Calculated properties

At the r²SCAN level, a dilute Ru solute in hcp Hf in P63/mmc shows a solution energy of Ru on the Hf site of 0.51 eV, a heat of solution of ruthenium on the hafnium sublattice at the solubility limit of 2.24 eV and a change in supercell volume on replacing one hafnium atom with ruthenium of -11.7 Å³.